DFT results

formula	symmetry	method	remark	result	experiment
fcc Ca	Fm-3m	DFT-PBE	-	bulk elastic modulus 23 GPa	bulk modulus 17.4 GPa (isothermal, piston-cylinder compression)
NbW3	P4/mmm	DFT-r2SCAN	-	theoretical band-gap energy 0.0 eV	-
TaNbB2	P-6m2, hexagonal	DFT-r2SCAN	-	theoretical band-gap energy 0.0 eV	-
full-Heusler LiIrGa2	-	PET-OMAD-S (machine-learned potential)	without LO-TO splitting	highest phonon wavenumber at q = 0 (without LO–TO splitting) 369 cm⁻¹	-